{"compound": "Pb₅SnTe₇Zn", "space_group": "R3m", "method": "r2SCAN", "mean atomic volume [A^3/atom]": 33.6}
{"compound": "Co₂FePd₃", "space_group": "Pmm2", "method": "PBEsol", "longest Co bond length in the first coordination shell [angstrom]": 2.904}
{"compound": "FeB-type TiSi", "space_group": "Pnma", "system": "+1.2% shear strain between [001] and [100]", "method": "HSE06", "computed energy band gap [eV]": 0.00, "observed": "unstrained TiSi (Pnma): band gap 0 eV (metallic, no gap)"}
{"compound": "Mo₃Ta₄W₂", "space_group": "P3̄m1", "method": "RPA@r2SCAN", "E_f [eV/atom]": -0.13}